DFT results

A sheet of GeSSe (biaxial strain ε∥ = -1%) was studied in MACE-MPA-0 (machine-learned potential), where its min. optical phonon freq. at Γ (imag. as negative) equals 126.4 cm^-1.
Within SevenNet-l3i5 (machine-learned potential), ZnIn2HfO6 in #148 is found to have a min. optical phonon freq. at Γ (imag. as negative) of 94.22 cm^-1.
Cd2Zn2S3Se in #156 was studied in PET-OMat-S (machine-learned potential), where its min. optical phonon freq. at Γ (imag. as negative) equals 36.15 cm^-1.
Sb2STe2 in #160 (P = 3 GPa) was studied in PBE+D3, where its min. optical phonon freq. at Γ (imag. as negative) equals 58.82 cm^-1.